crystal	symmetry	system	theory	remark	a_iso(⁹¹Zr) [MHz]
monoclinic ZrO2	P21/c	F_i–H_i center, charge -1, spin 1/2, about C1 symmetry, nucleus: Zr with 7 O at 2.06 to 2.23 Å, 3.42 Å from the atom with the most spin	DD-PBE0 on HSE06 geometries	hardly checked against measurements for such a metal; this charge is never the stable one; much of the isotropic part may be the PAW potential's error; the isotropic part is numerically unsure by about 3 MHz; the orbital term is left out, and may be large; the isotropic part lacks core polarization	-4.27